DFT results

We ran r²SCAN (Freysoldt) on threefold vacancy beside Sr in HfO2 at Δμ(O) = −4 eV (remark: Fermi level 2 eV below the conduction edge) and found that its energy cost of forming the defect is 2.82 eV.